DFT results

| formula | symmetry | system | theory | remark | result |
|---|---|---|---|---|---|
| gas-phase dissociative electron attachment e⁻ + SnCl4(PMe3) → SnCl3(PMe3) + Cl⁻ | - | - | r²SCAN-D4//ωB97X-D3(BJ) | not checked against measurements | 0 K thermochemical threshold energy -0.26 eV |
| pristine ruthenium (0001) substrate | - | Cl atom (bonded to Ti, and to 2 Ru of the surface; one of 2 alike) of intact adsorbed TiCl4, surface concentration Γ = 0.99 nm⁻² | RPBE ΔSCF on r²SCAN+rVV10 geometries | not checked against measurements | Cl 2p3/2 binding energy shift relative to Cl bonded to Ti in gas-phase TiCl<sub>4</sub> (work function of the adsorbate-free surface added) -2.09 eV |
| Ge(001)-2x1:Cl | - | reaction SiH4(g) + Cl* → H* + SiH3Cl(g) (exchange with a surface group; the two bonds swap partners) at a surface Ge atom, periodic surface cell, 2.56 nm² | r²SCAN+rVV10 | not checked against measurements | pre-reaction adsorption energy, negative when bound -0.12 eV; ΔE<sub>rxn</sub> from the separated reactants to the separated products -0.24 eV; E<sub>rxn</sub> with the gaseous product still adsorbed, relative to the separated reactants -0.38 eV; E<sub>des</sub> of the gaseous product 0.14 eV |
| gaseous GeMe2(NC4H8) | - | name: dimethyl(pyrrolidino)germanium | ωB97M-V//ωB97X-D3(BJ) | not checked against measurements | adiabatic ionization potential 5.56 eV |
| BaRu<sub>2</sub>Ge<sub>2</sub> | Fddd, #70 | r2SCAN-optimized geometry with lattice parameters a < b < c | DFT-r2SCAN | - | ballistic conductance per unit area across the (001) plane 0.0909 ×10¹⁵ S/m²; ballistic conductance per unit area across the (100) plane 0.142 ×10¹⁵ S/m²; ballistic conductance per unit area across the (010) plane 0.176 ×10¹⁵ S/m²; ballistic conductance per unit area across the (110) plane 0.146 ×10¹⁵ S/m²; ballistic conductance per unit area across the (101) plane 0.132 ×10¹⁵ S/m²; ballistic conductance per unit area across the (011) plane 0.147 ×10¹⁵ S/m² |
| a-SiCN:H with 39 at.% H (modeled as Si<sub>36</sub>N<sub>22</sub>C<sub>28</sub>H<sub>54</sub>) | - | reaction Si-C + CH3OH → Si-OCH3 + H-C of one molecule with one Si-C bond, one reaction site picked for a low-lying product, bond length 1.89 Å, first shell of the attacked Si: 1 H, 1 N and 2 C, of the leaving C: 1 H and 3 Si at 90°, 110° and 146° to the bond | r²SCAN on r²SCAN+rVV10 geometries | not checked against measurements; the glass is a bond-switching model | pre-reactive complex energy relative to the separated reactants (free molecule and empty glass) -0.28 eV |
| reaction Rh(C2H4)2(Cp)* → Rh(C2H4)(Cp)* + C2H4* on Rh(111) precovered with 3.8 NH per nm² | - | cell cross-section 1.57 nm^2 | RPBE//rev-vdW-DF2 | only an estimate, as no saddle converged; the reactant is unbound in this method, so this means little | activation energy from the adsorbed reactant 0.99 eV |
| the reaction Ni(CH2CHCH2)(Cp)* + H* → Ni(Cp)* + CH3CHCH2* on Ni/Si-terminated NiSi(111) | - | - | harmonic transition-state theory on r²SCAN+rVV10//rev-vdW-DF2 | the same calculation in rev-vdW-DF2 missed its lab check on barriers; the barrier may be far too high, as the path may not begin at the reactant's lowest pose; only an estimate, as no saddle converged | log10 of the forward rate constant in s⁻¹ at 200 °C, per site at unit coverages -1.7; log10 of the forward rate constant in s⁻¹ at 300 °C, per site at unit coverages 0.9; log10 of the forward rate constant in s⁻¹ at 400 °C, per site at unit coverages 2.8; log10 k<sub>b</sub> (s⁻¹ per site, unit coverages) at 300 °C -17.4 |